1. Sc5Ir4In [#123], (110) facet, 8.8 Å film: optB88-vdW calculated band gap 0.00 eV
2. Al [#157], neutral vacancy (site 3 of 4), 54-atom cell: HSE density of states within about 0.4 eV of the Fermi level 0.398 states/eV per atom